Calculations on a 2D form of tungsten molybdenum telluride (WMoTe4) with DFT-PBE yield a vacuum work function of 4.5 eV.